Computed values

Compound	Symmetry	System	Method	Maximum atomic displacement in the host lattice [angstrom]
Si₄C₃Ge	P4̄m2	neutral F at an interstitial site, 32-atom simulation cell	r²SCAN	1.416
TiSnS₃Se	P3m1	neutral native Sn interstitial, 24-atom simulation cell	PBE+D3(BJ)	0.414
gamma-gallium selenide	R3m	neutral Li at an interstitial site, 28-atom simulation cell	PBE+D3(BJ)	0.175
Sc₂Ga₂SiO₈	C2/m	neutral Li at an interstitial site, 39-atom simulation cell	GGA-PBEsol	0.523
orthorhombic perovskite barium metaplumbate	-	neutral vacant O site (5-fold site), 30-atom simulation cell	GGA-PBEsol	0.181
BAlPSb	Pmm2	neutral B-on-P antisite, 32-atom simulation cell	GGA-PBE	0.329
FeI₂ (iron(II) iodide)	P3̄m1	neutral native Fe interstitial, 24-atom simulation cell	rev-vdW-DF2	0.814
fluorite-type Al₂Cu	-	neutral native Al interstitial, 24-atom simulation cell	GGA-PBEsol	0.135